The (110) surface of Cs2S [Pnma] (13.5 Å film) was studied in PBEsol, where its CBM depth below vacuum equals 0.97 eV.